{"formula": "alpha-Al2O3", "sg": "R-3c", "case": "Zn_Al–Mg_Al center, charge -1, spin 1/2, about C1 symmetry, nucleus: O with 3 Al at 1.83 to 1.94 Å and 1 Zn at 1.92 Å, 3.92 Å from the atom with the most spin", "xc": "DD-PBE0 on HSE06 geometries", "remark": "HSE06, which gave the structure, may spread the hole too far", "¹⁷O isotropic hyperfine coupling constant [MHz]": -13.5, "anisotropic ¹⁷O hyperfine coupling constant b (A∥ = a + 2b) [MHz]": -8.41, "nuclear quadrupole coupling constant of ¹⁷O [MHz]": 2.39, "net spin within the atom's Voronoi cell [electrons]": 0.046}